Calculated properties

At the PBEsol level, the band of the antisymmetric Si-O stretch of O bonded to two Si (mixed with the Si-O stretch of OH bonded to Si; the lower in wavenumber of 2 such; one mode per cell) at the reacting site after the step O-H* + O-SiMe2(NMe2)* → (O)2SiMe2* + HNMe2 (earlier: SiMe2(NMe2)2 binds at O-H and loses NMe2 as HNMe2) on amorphous SiO2 surface model (OH coverage = 4.1 nm⁻²) (1.5 nm² per periodic cell) (remark: one small patch, and a learned potential made the glass; the product may have lower forms) shows a mean length of the stretching bonds of 1.662 Å.

According to HSE06 on r2SCAN geometries, an O atom (bonded to 2 In, 1 Ga and 1 Zn; 2.55 Å from the defect) at an O vacancy holding two H (charge 0; as two H on metals; the missing O was bonded to 3 In and 1 Zn; nearest metals Zn at 1.9 Å, In at 2.2 Å, In at 2.2 Å, In at 2.3 Å and Ga at 3.1 Å) in amorphous InGaZnO4 (cooled at 3 K/ps) (remark: such values missed their lab check; a learned potential made the glass) has a quadrupole coupling C_Q of ¹⁷O of -2.08 MHz.